First-principles data

crystal & symmetry & theory & V/N [A^3/atom] \\
\hline
C11H17NO5 & P2_1 & r2SCAN+rVV10 & 8.7 \\
CsMnICl6 & C2 & r2SCAN+U+rVV10 & 31.4 \\
Rb2HgZn2Se4 & C2/m & r2SCAN+rVV10 & 27.2 \\
MgSc2Br6 & C2/m & r2SCAN+rVV10 & 26.6 \\
CuAg2Au & I4/mmm & r2SCAN meta-GGA & 15.9 \\
Zn5Ga12Al2 & C2/m & r2SCAN meta-GGA & 18.3 \\
CsEr3Se5 & Pnma & r2SCAN+rVV10 & 30.1 \\
Ca2Au6Sn3 & P-62m & r2SCAN meta-GGA & 23.4 \\